DFT results

- Co<sub>11</sub>Pd<sub>3</sub>Ni<sub>2</sub> (Pm), neutral Co vacancy defect (site 11 of 11), 32 atoms per supercell, pure elements as reference: r2SCAN defect formation energy 1.44 eV